First-principles data

[LDA] Ge1 Mo1 Si5 Ti2 (Cm): theoretical energy band gap = 0.0 eV
[HSE06@PBE] potassium triselenide (K2Se3) (Cmc21), under biaxial strain of -3% in the (010) plane: theoretical energy band gap = 1.4 eV
[HSE06@PBE] 3R-WS2 (R3m), +2% uniaxial strain along [0001], other dimensions held: theoretical energy band gap = 1.5 eV [measured: unstrained WS2 (3R, R3m): optical gap = 2.07 eV]
[r2SCAN] CuAu-I ordered In0.5Ga0.5As (P-4m2): theoretical energy band gap = 0.3 eV [measured: In0.5Ga0.5As (alloy, F-43m): band gap = 0.81 eV]